DFT results

formula; system; functional; remark; infrared intensity lost (per cell, as that of one line of the same height) [km/mol]
OH-terminated α-cristobalite SiO2(101) with 4.9 single Si-OH groups per nm²; "loss peak (mostly the O-H stretch of weakly hydrogen-bonded OH bonded to Si; the higher in wavenumber of 2 such) in the infrared difference spectrum (after less before, reacting groups only, field normal to the surface, 20 cm-1 line width) of the step O-H* + HfBr4 → O-HfBr3* + HBr, cell area 1.6 nm²"; r²SCAN+rVV10; "not checked against measurements; the product may have lower forms"; 3.3